DFT results

When the t-HfO2(100)/ScPtSb(110) interface is calculated with r2SCAN+rVV10, the work of separation is 1.72 J/m², the shortest distance across is 2.14 Å and the interface dipole is -1.96 eV.
When I41/amd Sn(100) on Pm-3m NbIr3(100) is calculated with r2SCAN+rVV10, the work of separation is 3.79 J/m², the shortest distance across is 2.66 Å and the contact potential is -0.94 eV.
We ran DFT-r2SCAN on a VSi2/GaP(110) stack and found that its interface energy is 1.58 J/m².
When the Pd(111)/BaF2(111) (fluorite type) interface is calculated with r2SCAN+rVV10, the spacing is 2.35 Å.
When a-Al2O3 covered by largely disordered HfPb, with 7 interfacial O atoms per nm² is calculated with r2SCAN with HSE06 band edges (remark: a learned potential made the glass; doubtful), the hole barrier is 4.041 eV.
We ran r2SCAN+rVV10 on the WO3(001)/Cu2CdSnS4(001) interface and found that its work of separation is 0.48 J/m², its shortest distance across is 2.04 Å and its interface dipole is 0.40 eV.
When the PdAs2(100)/Hf2S(0001) interface is calculated with r2SCAN+rVV10, the work of separation is 3.45 J/m², the shortest distance across is 2.52 Å and the contact potential is 0.61 eV.
When the GdInO3(11-20)/BaPdS2(110) heterojunction is calculated with r2SCAN+rVV10 with HSE06 band edges (remark: 4f levels left out), the valence offset (film less substrate) is -2.05 eV and the conduction offset (film less substrate) is 0.29 eV.
When the ScCl3(0001)/ZnO(0001)A interface is calculated with r2SCAN+rVV10, the work of separation is 1.22 J/m², the shortest distance across is 1.96 Å and the interface dipole is 1.07 eV.
When the CuInSe2(110)/ScAlN2(110) [wurtzite (10-10)] interface is calculated with r2SCAN+rVV10, the work of separation is 1.20 J/m², the shortest distance across is 1.86 Å and the interface dipole is 1.36 eV.
When the Si0.5Ge0.5/Ge(001) heterojunction with an interfacial Ge or Si atom replaced by Zn (1.55 x 10^14 cm^-2) is calculated with DFT-r2SCAN (remark: the alloy is an ordered stand-in), the segregation energy (from the interior of Ge) is 0.05 eV, the segregation energy (from the interior of Si0.5Ge0.5) is -0.35 eV and the partition energy (inside Si0.5Ge0.5 less inside Ge) is 0.41 eV.
We ran DFT-r2SCAN on a-HfO2 covered by largely disordered HfPt, with 4.5 interfacial O atoms per nm² (remark: a learned potential made the glass; this method failed its lab check) and found that its effective work function is 3.788 eV.
When the CoF2(100)/LiO(10-12) interface is calculated with r2SCAN+rVV10, the work of separation is 1.67 J/m², the shortest distance across is 1.78 Å and the interface dipole is 1.98 eV.
We ran r2SCAN+rVV10 with HSE06 band edges on a film of Cr2AlC(10-10) on ZnSe(110) (remark: this method failed a lab check: a barrier's change between two metals on one substrate) and found that its electron barrier is 0.50 eV and its hole barrier is 1.84 eV.
When the MgSiAs2(101)/CuFeO2(01-12) heterojunction is calculated with r2SCAN+rVV10 with HSE06 band edges, the valence offset (film less substrate) is 0.48 eV and the conduction offset (film less substrate) is 0.52 eV.
When the IrO2(110)–single-layer arsenene interface is calculated with r2SCAN+rVV10 (remark: the sheet didn't stay whole), the unrelaxed work of separation is 1.572 J/m², the spacing is 1.47 Å, the work function of the contact is 5.972 eV and the change of vacuum level on adding the sheet is -1.616 eV.
When the PrOCl(001)/InSe(0001) (P-6m2) interface is calculated with r2SCAN+rVV10, the work of separation is 0.19 J/m², the shortest distance across is 3.45 Å and the interface dipole is 0.07 eV.
When the CuNbO3(110)/ZrGeO4(112) heterojunction is calculated with r2SCAN+rVV10 with HSE06 band edges, the valence offset (film less substrate) is 2.07 eV and the conduction offset (film less substrate) is -1.51 eV.
In the lab, Ag on SiC shows a work of adhesion of 0.191 J/m² (ceramic, 1283 K, liquid metal, hot-pressed SiC, sessile drop contact angle). When the Ag(001)/SiC(11−20) (4H structure) interface is calculated with r2SCAN+rVV10 (remark: this method failed its lab check), the work of separation is 1.86 J/m², the work of adhesion (at most twice the metal's surface energy) is 1.86 J/m² and the contact angle is 64 degrees.
When an InAs/Al0.125Ga0.875Sb heterostructure, pseudomorphic on GaSb(110) is calculated with HSE06 + SOC, the electron barrier from the first layer into the second is 1.011 eV, the hole barrier from the first layer into the second is -0.550 eV, the calculated first layer's gap is 0.253 eV and the calculated second layer's gap is 0.714 eV.
When the Li2O(111)/Te4O9(0001) heterojunction is calculated with r2SCAN+rVV10 with HSE06 band edges, the valence offset (film less substrate) is 1.74 eV and the conduction offset (film less substrate) is 4.78 eV.
We ran r2SCAN+rVV10 with HSE06 band edges on the Ir(111)/SrMoO4(112) (scheelite type) interface and found that its electron barrier is 1.68 eV.
We ran r2SCAN+rVV10 with HSE06 band edges on the InSb(110)/Sr3Ti2O7(001) heterojunction and found that its valence offset (film less substrate) is 1.99 eV and its conduction offset (film less substrate) is -1.38 eV.
We ran r2SCAN+rVV10 with HSE06 band edges on TiAl(101) on ZrO2-ended BaZrO3(001) (cubic perovskite structure) and found that its electron barrier is 1.01 eV.
We ran r2SCAN+rVV10 on P-3m1 Sm2O2S(01-11) on I-42d AgGaTe2(101) and found that its work of separation is 0.45 J/m², its shortest distance across is 1.90 Å and its interface dipole is -0.71 eV.
When a film of fcc Co(100) on BaSrTi2O6(110) [perovskite (100)] is calculated with r2SCAN+rVV10 with HSE06 band edges (remark: this method failed a lab check: a barrier's change between two metals on one substrate), the electron barrier is 0.38 eV and the hole barrier is 2.92 eV.
When InAs0.1875P0.8125/InP on GaP0.3125Sb0.6875(001) is calculated with HSE06 + SOC, the electron barrier from the first layer into the second is 0.084 eV, the hole barrier from the first layer into the second is 0.115 eV, the calculated first layer's gap is 1.163 eV and the calculated second layer's gap is 1.362 eV.
When I4/mcm Ir3Si(001) on Fm-3m BaSe(100) is calculated with r2SCAN+rVV10 with HSE06 band edges (remark: this method failed a lab check: a barrier's change between two metals on one substrate), the electron barrier is 0.77 eV and the hole barrier is 1.90 eV.
We ran r2SCAN+rVV10 on the ZrSi(010)/GeS(100) interface (remark: this method failed a lab check: work of separation) and found that its work of separation is 0.65 J/m².
We ran r2SCAN+rVV10 with HSE06 band edges on the NiSi2(111)–single-layer BiOBr interface (remark: this method failed a lab check: a barrier's change between two contacts, against spectra) and found that its hole barrier is 3.287 eV.
When the MgGeP2(001)/AlGaAs2(001) [zincblende (100)] heterojunction is calculated with r2SCAN+rVV10 with HSE06 band edges (remark: not checked against measurements), the valence offset (film less substrate) is -0.45 eV and the conduction offset (film less substrate) is -0.12 eV.
When the GaS(0001)/SmSI(0001) heterojunction is calculated with r2SCAN+rVV10 with HSE06 band edges (remark: 4f levels left out), the valence offset (film less substrate) is 0.63 eV and the conduction offset (film less substrate) is -0.27 eV.